First-principles data

crystal; functional; net spin moment [μB per atom]
perovskite MgNi3C; r2SCANh; 0.2
C14 LaOs2; PBEsol; 0.0